* Ru₂Si₃WZr₃ (Amm2): LDA (remark: doubtful: it includes the strain energy of another functional's geometry) energy of mixing from ZrRuSi and ZrWSi in the P-62m structure -36.83 meV/atom
* RuSi₃W₂Zr₃ (Amm2): LDA (remark: doubtful: it includes the strain energy of another functional's geometry) energy of mixing from ZrRuSi and ZrWSi in the P-62m structure -26.89 meV/atom